DFT results

According to PBE0-D3(BJ)//ωB97X-D3(BJ), gaseous Htfac (name: trifluoroacetylacetone (enol)) (remark: this method's mean absolute error is over its lab check's limit) has an adiabatic electron affinity (AEA) of 0.88 eV.